First-principles data

r²SCAN+rVV10 gives a 4 ML MoS2 film with layer sequence (AbA)(BcB)(CaC)(AcA) (site order: bottom to top, uppercase = anion) a spacing between the facing atomic planes of layers 1 and 2 (from the bottom) of 3.100 Å, a spacing between the facing atomic planes of layers 2 and 3 (from the bottom) of 3.092 Å and a spacing between the facing atomic planes of layers 3 and 4 (from the bottom) of 3.118 Å.

DFT-LDA predicts that a 5-layer stack of WS2 in AbA BcB AbA BcB CaC stacking (site order: bottom to top, uppercase = anion) (remark: not checked against measurements) has a spacing between the facing atomic planes of layers 1 and 2 (from the bottom) of 2.936 Å, a spacing between the facing atomic planes of layers 2 and 3 (from the bottom) of 2.944 Å, a spacing between the facing atomic planes of layers 3 and 4 (from the bottom) of 2.944 Å and a spacing between the facing atomic planes of layers 4 and 5 (from the bottom) of 2.937 Å.

DFT-LDA gives a 4-layer stack of BN in Ab Bc Ab Ba stacking (sites lettered from the bottom, anions in capitals) (remark: not checked against measurements) a spacing between the facing atomic planes of layers 1 and 2 (from the bottom) of 3.227 Å, a spacing between the facing atomic planes of layers 2 and 3 (from the bottom) of 3.228 Å and a spacing between the facing atomic planes of layers 3 and 4 (from the bottom) of 3.248 Å.